Simulation summary

Q: What does PBE give for a neutral O vacancy (site 3 of 4) in Mg4GeSiO8 in P3m1 (28-atom cell)?
A: The calculated widest gap near the Fermi level is 2.726 eV and the calculated gap between filled and empty levels is 2.726 eV.

Task: estimate the revPBE result for a neutral missing Si atom (site 1 of 5) in SnSi5C6 in Cm (36-atom cell).
Answer: calculated widest gap near the Fermi level 0.693 eV and calculated gap between filled and empty levels 0.000 eV